Compound	Space group	Case	Functional	Remark	Result	experiment
CuIn2O4	I41/amd	V_In^{0}, 28-atom host supercell	DFT (PBEsol)	-	density of states within about 0.4 eV of the Fermi level 0.574 states/eV per atom; spin polarisation near the Fermi level -68.93 %; net spin moment of the cell 7 μB; largest spin moment on one atom 0.760 μB	-
WZ AsIn (10-10) surface	-	t_film = 3.7 Å	PET-OMAD-S+D3(BJ) (machine-learned potential)	-	surface energy 0.64 J/m²	AsIn (F-43m): surface energy 0.43 J/m² (single crystal, (110) face, indentation)
Ga2Se3 (0001) surface	P6122	t_film = 16.0 Å	PBE+D4	-	ionization potential 5.77 eV	-
cinnabar-type HgTe (10-10) surface	-	t_film = 5.5 Å	DFT (PBE)	-	surface energy 0.26 J/m²	-
Hf3SSe5	Cm	sheet, 1 layer	PBE+D3(BJ)	-	mean distance to the nearest neighbour 2.627 Å; height between the outermost atoms 3.215 Å; lattice constant a 3.718 Å; lattice constant b 19.28 Å	-
NbWTe2S2	-	sheet	DFT (r2SCAN)	doubtful: it includes the strain energy of another functional's geometry	energy of mixing from NbWS4 and NbWTe4 as such sheets 7.935 meV/atom	-
ceria (CeO2)	-	Cu_i^{0}, 24-atom host supercell	DFT-LDA	doubtful: the moment doesn't fit the electron count, so bands are partly filled on this k-mesh	net spin moment of the cell 0.802 μB; largest spin moment on one atom 0.130 μB	-
AlGa2In4N8Sc	C2	-	GFN1-xTB (tight binding)	-	elastic Debye temperature 332.7 K	-
Hf3ZrN4	Imm2	Bi substituting for Hf (site 2 of 2), 16.7% Bi	DFT-LDA	-	density of states within about 0.4 eV of the Fermi level 0.273 states/eV per atom	-
ordered AlP0.5As0.5 (11-20) surface	R3m	t_film = 7.9 Å	DFT (r2SCAN)	-	electron affinity 4.29 eV	-
AlBN2 (11-20) surface	P3m1	t_film = 5.7 Å	LAK	-	electron affinity 2.54 eV	-
Cu2P2Zr (0001) surface	P-3m1	t_film = 18.3 Å	PET-MAD-S 1.6 (machine-learned potential)	-	surface energy 0.83 J/m²	-
D019 SnTi3	P63/mmc	-	DFT (PBEsol)	-	formation energy -0.36 eV per atom	-
CoNiGeSi	P21/m	(010) surface, 8.1 Å film	DFT (PBEsol)	-	mean distance to the nearest neighbour 2.245 Å; distance between the film's outermost nuclei 6.563 Å; shortest distance between two atoms 2.193 Å	-
ordered Mg0.5Zn0.5O	R-3m	Ga_Zn, +1% (0001) biaxial strain ({111} of the parent cubic lattice), 1 out of 7 replaced	DFT (PBE)	-	substitution energy 1.09 eV	-
chalcopyrite CuGaSe2 (110) surface	I-42d	t_film = 5.9 Å	DFT (PBEsol)	-	ionization potential 5.33 eV	-
Fe2NiPt (110) surface	Pmmm	t_film = 6.4 Å	DFT (PBEsol)	-	density of states within about 0.2 eV of the Fermi level 0.898 states/eV per atom; spin polarisation near the Fermi level -60.48 %; largest spin moment on one atom 2.835 μB	-
ordered W0.5Mo0.5Te2	Cm	ultrathin sheet, 2-layer	vdW-DF-cx	-	mean electron effective mass 0.48 electron masses	-
ordered Ge0.375Si0.625	R3m	V_Ge^{0} (site 2 of 3), 32-atom host supercell	DFT (r2SCAN)	-	calculated gap between filled and empty levels 0.000 eV	-
PdRh (10-11) surface	R-3m	t_film = 7.0 Å	DFT (PBEsol)	-	density of states within about 0.2 eV of the Fermi level 1.798 states/eV per atom	-
tetragonal S2Si (110) surface	I-42d	t_film = 7.6 Å	PET-OMat-S (machine-learned potential)	-	surface energy 0.55 J/m²	-
sulvanite Cu3NbS4	P-43m	V_S^{0}, 32-atom host supercell	DFT (PBEsol)	-	mean outward shift of the defect site's first shell of neighbours 0.001 Å; largest shift of a host atom 0.124 Å	-
WRuSi	P31m	neutral W vacancy, 27-atom cell, from the pure elements	SCAN	doubtful: it includes the strain energy of another functional's geometry	formation energy 1.17 eV	-
α-Li2O (110) surface	-	t_film = 8.2 Å	PBE+D3(BJ)	-	surface energy 1.63 J/m²	-